Computed values

With r2SCAN on HSE06 geometries, we obtain for the Y(Hf)–N(O) center in baddeleyite-type HfO2 (S = 1/2 center of charge -1 and roughly C1 symmetry, on the O site coordinated by 4 Hf at 2.20 Å on average) (remark: this charge is never the stable one) a total net spin on hafnium atoms of -0.01 electrons, a total net spin on nitrogen atoms of 0.79 electrons, a total net spin on oxygen atoms of 0.19 electrons and a total net spin on yttrium atoms of 0.03 electrons.